Calculated properties

At the PBEsol level, Ni2CuSn in Ama2, no. 40 ((001) in-plane biaxial strain of +1%) shows a maximum first-shell bond length around copper of 2.814 angstrom and a lattice strain Δd/d0 of the (001) planes of -0.973 %.